First-principles data

Calculations on interstitial hydrogen near the interface between amorphous ZrO2 and the underlying amorphous Al2O3 (3.3 Å from interface 1 in a-ZrO2, bonded to 1 O for q = +1 and to 2 Zr for q = -1) with DFT-HSE06 (remark: one site in one model; one charge is only metastable; the glass itself may hold the carrier; this method missed its lab check) yield a +1/0 CTL referenced to the VBM of amorphous ZrO2 of 5.81 eV, an energy from the +1/0 transition level up to the amorphous ZrO2 CBM of -0.75 eV, a +1/0 CTL referenced to the VBM of amorphous Al2O3 of 5.85 eV and an energy from the +1/0 transition level up to the amorphous Al2O3 CBM of -0.41 eV.
With TASK, we obtain for an O vacancy near the interface of amorphous ZrO2 on amorphous SiO2 (0.3 Å into the amorphous ZrO2 from interface 1, at a site bonded to 1 Si + 1 Zr) (remark: one site in one model; a lower structure may be missing; the same calculation in HSE06 missed its lab check) a +2/0 CTL referenced to the VBM of amorphous ZrO2 of 3.03 eV.